Simulation summary

At the PBEsol level, the (11-20) surface of CoCuSnBi [P3m1] (6.1 Å film) shows a mean density of states in a window of roughly ±0.2 eV centred on E_F of 0.851 states/eV per atom.

According to r2SCAN+rVV10, the (100) surface of LaNiRhSn2 [P4/nmm] (8.8 Å film) has an E_vac − E_F of 4.14 eV.

According to LDA, Bi substituting for Hg (site 2 of 2) in Hg2SiS4 [I-4] (1 in 10) (remark: doubtful: it includes the strain energy of another functional's geometry) has a substitutional energy of 1.62 eV.

According to AM05, As_P in rhombohedral InB4N4P [R3m] (25% As doping) has a mean density of states in a window of roughly ±0.4 eV centred on E_F of 0.145 states/eV per atom.

According to optB88-vdW, a neutral Ta-on-Ru antisite (site 2 of 3) in Ti2Ta2Ru3Cu [R3m] (32-atom cell) has a mean density of states in a window of roughly ±0.4 eV centred on E_F of 0.674 states/eV per atom.

According to r²SCAN, hexagonal Ti7FeIn4N4 [P-6m2] (dopants on mutually distant sites) has a mean density of states in a window of roughly ±0.4 eV centred on E_F of 0.482 states/eV per atom, a spin polarization P close to the Fermi level of -15.79 %, a total spin magnetic moment of the cell of 5.626 μB, a highest spin magnetic moment among all atomic sites of 2.860 μB and an E_int of the pair (< 0 for attraction) of -0.028 eV.

At the r²SCAN level, Sb_Cu in tetragonal SrCuO2 (25% Sb doping) (remark: doubtful: the average over energy may be far from the value at the Fermi level itself, and can even change the other way) shows a mean density of states in a window of roughly ±0.4 eV centred on E_F of 0.162 states/eV per atom.

According to SevenNet-l3i5 (machine-learned potential), tetragonal U4N4I3Cl [I4mm] has a maximum zone-centre phonon frequency ω_max of the modelled cell of 572.9 1/cm.

According to HISS, a (001) thin film of Sc2ZrN3 (slab thickness ca. 10 Å, Miller indices {110} referred to the underlying cubic lattice) has a theoretical bandgap energy of 0.00 eV.

According to EAM (force field), CuAl5 [Pmmm] has a frequency of the lowest Γ-point optical mode (negative values denote imaginary frequencies) of 97.89 1/cm.

At the PBEsol level, the rhombohedral CsSmS2(11-20) surface [R-3m] (4.2 Å thick film) shows a nearest-neighbor distance averaged over all atoms of 2.832 Å, a distance between the top and bottom atomic planes of the slab of 2.716 Å and a minimum distance between any two atoms of 2.632 Å.

At the LDA level, Ta_Ti in cubic TiPtCu4 [F-43m] (sublattice concentration 1/4) shows a mean density of states in a window of roughly ±0.4 eV centred on E_F of 0.484 states/eV per atom.

At the PBEsol level, orthorhombic Ba2Ag3Al4Sn [C222] shows a mean density of states in a window of roughly ±0.4 eV centred on E_F of 0.547 states/eV per atom.

According to r²SCAN, SrLaO [P-1] has a mean density of states in a window of roughly ±0.4 eV centred on E_F of 0.860 states/eV per atom.

At the r²SCAN level, monoclinic Co5Ni4Ag3 [Cm] (remark: doubtful: it relaxed to a cell whose proportions differ from the given one's by over 8%) shows a mean density of states in a window of roughly ±0.4 eV centred on E_F of 0.883 states/eV per atom, a spin polarization P close to the Fermi level of -67.59 % and a highest spin magnetic moment among all atomic sites of 2.099 μB.

At the HSE06 level, the hexagonal La3RhAl3Ge2(10-10) surface [P-62m] (12.5 Å thick film) shows a theoretical bandgap energy of 0.00 eV.